[SevenNet-0 (machine-learned potential)] Ge2SnSiO8 in P1: shear modulus (Hill average) = 17.44 GPa, Young's modulus (Hill average) = 42.08 GPa, highest zone-centre vibration of the computed cell = 990.3 cm⁻¹, Poisson's ratio (Hill average) = 0.207, longitudinal speed of sound in a polycrystal = 3.817 km/s, transverse speed of sound in a polycrystal = 2.321 km/s